Ca<sub>2</sub>Ga<sub>3</sub>Ru<sub>2</sub> in C2/m, #12 by r2SCAN -> elastic modulus c<sub>46</sub> 9.1 GPa
Pt3Ga in I4/mcm by r2SCAN -> shear modulus μ 63.6 GPa, tensile modulus 175 GPa, transverse contraction ratio 0.38, ρ<sub>calc</sub> 18.2 g/cm³, hydrostatic bulk modulus 233 GPa, universal anisotropy index (5G_V/G<sub>R</sub> + K<sub>V</sub>/K<sub>R</sub> − 6) 0.58
Br<sub>4</sub>CsFe in Pnma, #62 by HSE06 -> calculated E<sub>g</sub> 3.08 eV
AlCoV<sub>6</sub> in Pm-3, #200 by r2SCAN -> E<sub>f</sub> -0.16 eV/atom